crystal & functional & remark & result \\
\hline
Fddd TiSi₂(111) grown on P4₂/mnm ZnSb₂O₆(100) & r²SCAN+rVV10 & this method failed a lab check: work of separation & work of separation 2.50 J/m^2 \\
R-3m PdCoO₂(0001) grown on Pm-3n W(111) & r²SCAN+rVV10 & - & work of separation 6.30 J/m^2; shortest film–substrate distance 2.52 angstrom; work function difference (film minus the substrate) 0.353 eV \\
F-43m BP(110) grown on Fd-3m Si(110), coincidence cell 2 & r²SCAN+rVV10 & - & work of separation 2.38 J/m^2; shortest film–substrate distance 2.03 angstrom; interface dipole potential step ΔV 0.320 eV \\
Fm-3m PbF₂(111) grown on R-3 BaSnF₆(11-20) & r²SCAN+rVV10 & - & work of separation 0.515 J/m^2; shortest film–substrate distance 2.53 angstrom; interface dipole potential step ΔV -0.396 eV \\